DFT results

## Sr₄Mg₃Pd₂ [C2/m]
DFT (r2SCAN) results
intensity reflection coefficient at 450 nm: 49 %
intensity reflection coefficient at 550 nm: 64 %
intensity reflection coefficient at 633 nm: 67 %
intensity reflection coefficient at 650 nm: 68 %

## MoPt5 [Cmmm]
DFT (r2SCAN) results
intensity reflection coefficient at 450 nm: 68 %
intensity reflection coefficient at 550 nm: 69 %
intensity reflection coefficient at 633 nm: 71 %
intensity reflection coefficient at 650 nm: 71 %

## Pd₅Zn₂Al [I4/mmm]
DFT (r2SCAN) results
intensity reflection coefficient at 450 nm: 56 %
intensity reflection coefficient at 550 nm: 62 %
intensity reflection coefficient at 633 nm: 64 %
intensity reflection coefficient at 650 nm: 64 %

## ordered Mg₀.₅Zn₀.₅Pt [P4/mmm]
DFT (r2SCAN) results
intensity reflection coefficient at 450 nm: 52 %
intensity reflection coefficient at 550 nm: 58 %
intensity reflection coefficient at 633 nm: 60 %
intensity reflection coefficient at 650 nm: 61 %

## Mg₅Pd₂ [Ibam]
DFT (r2SCAN) results
intensity reflection coefficient at 450 nm: 72 %
intensity reflection coefficient at 550 nm: 77 %
intensity reflection coefficient at 633 nm: 84 %
intensity reflection coefficient at 650 nm: 85 %

## SnTe₅ [C2/m]
r2SCAN+rVV10 results
intensity reflection coefficient at 450 nm: 64 %
intensity reflection coefficient at 550 nm: 54 %
intensity reflection coefficient at 633 nm: 55 %
intensity reflection coefficient at 650 nm: 55 %

## HfTi₄N₄ [I4/m]
DFT (r2SCAN) results
intensity reflection coefficient at 450 nm: 56 %
intensity reflection coefficient at 550 nm: 68 %
intensity reflection coefficient at 633 nm: 65 %
intensity reflection coefficient at 650 nm: 63 %

## β-Zr [Im-3m]
DFT (r2SCAN) results
intensity reflection coefficient at 450 nm: 43 %
intensity reflection coefficient at 550 nm: 44 %
intensity reflection coefficient at 633 nm: 58 %
intensity reflection coefficient at 650 nm: 61 %

## Sc₂MgAl [P4/mmm]
DFT (r2SCAN) results
intensity reflection coefficient at 450 nm: 56 %
intensity reflection coefficient at 550 nm: 60 %
intensity reflection coefficient at 633 nm: 59 %
intensity reflection coefficient at 650 nm: 59 %

## Co2TaTe6 [C2/m]
r2SCAN+rVV10 results
intensity reflection coefficient at 450 nm: 43 %
intensity reflection coefficient at 550 nm: 45 %
intensity reflection coefficient at 633 nm: 48 %
intensity reflection coefficient at 650 nm: 49 %

## Sc₂ZrZn₃ [P4/mmm]
DFT (r2SCAN) results
intensity reflection coefficient at 450 nm: 48 %
intensity reflection coefficient at 550 nm: 52 %
intensity reflection coefficient at 633 nm: 52 %
intensity reflection coefficient at 650 nm: 51 %

## ScHf₂ZrP₄ [P2/m]
DFT (r2SCAN) results
intensity reflection coefficient at 450 nm: 36 %
intensity reflection coefficient at 550 nm: 35 %
intensity reflection coefficient at 633 nm: 35 %
intensity reflection coefficient at 650 nm: 36 %